{"formula": "fluorinated m-HfO₂(-111) (18.3 F/nm²)", "case": "one impact of a neutral 50 eV Ar atom, at 75° polar incidence onto a 0 K slab, trajectory passing 1.62 Å from F 0.6 Å over the top and 1.93 Å from F 1.8 Å over the top, depths measured from the host's highest atom, positive downward, negative above", "xc": "r2SCAN molecular dynamics", "remark": "one trajectory, not a mean", "potential energy gain after 0.8 fs [eV]": -0.02, "potential energy gain after 5 fs [eV]": -0.01, "potential energy gain after 9.2 fs [eV]": 0.00, "potential energy gain after 13.4 fs [eV]": -0.02, "potential energy gain after 17.6 fs [eV]": -0.02, "potential energy gain after 21.7 fs [eV]": 0.08}
{"formula": "Si(111) bearing one H on each top Si atom, 7.8 per nm² of these then exchanged for Cl", "case": "one impact of a neutral 25 eV Ar atom, normal incidence, impact parameter 1.72 Å to Cl (2.1 Å above the top) and 1.72 Å to Si (at the top), slab at 0 K, depths below the host's highest atom, negative above it", "xc": "r2SCAN molecular dynamics", "remark": "one trajectory, not a mean", "potential energy gain after 32.9 fs [eV]": 5.41, "potential energy gain after 40.5 fs [eV]": 3.91, "potential energy gain after 79.9 fs [eV]": 14.67, "potential energy gain after 196.3 fs [eV]": 15.40, "potential energy gain after 361.3 fs [eV]": 12.55, "potential energy gain after 529.3 fs [eV]": 11.01}
{"formula": "amorphous SiO₂ with 4.1 nm⁻² Si-CH₃", "case": "one impact of a neutral 25 eV Ar atom, normally incident, offset 0.1 Å from the centre of the widest interatomic gap at the top, straight-line path 1.83 Å from one O 1.7 Å below the top and 1.53 Å from a second O 2.5 Å below the top, Ts = 0 K, depth positive into the host from its highest atom, negative above", "xc": "r2SCAN molecular dynamics", "remark": "the total energy wasn't well conserved; one trajectory, not a mean; a learned potential made the glass", "potential energy gain after 1.2 fs [eV]": -0.03, "potential energy gain after 7.1 fs [eV]": 0.03, "potential energy gain after 13 fs [eV]": 0.33, "potential energy gain after 19 fs [eV]": 1.19, "potential energy gain after 25.2 fs [eV]": 2.98, "potential energy gain after 31.7 fs [eV]": 5.22}